Calculated properties

Calculations on a 4-atom Pd cluster on monolayer 1T-HfS2 (lowest form found, unreacted with the surface) with rev-vdW-DF2 (remark: the same calculation in r2SCAN+rVV10 missed its lab check; rests on an intact structure that is metastable against reacting with the surface) yield a reaction energy for dissociation into adsorbed fragments of 2 and 2 atoms of 0.07 eV. With DFT (PBEsol), we obtain for Rh_4 on clean α-MoO3(010) (lowest form found, unreacted with the surface) (remark: the same calculation in r2SCAN+rVV10 missed its lab check; an atom lies within the surface; includes a change of depth between the clusters) a reaction energy for dissociation into adsorbed fragments of 2 and 2 atoms of 0.78 eV.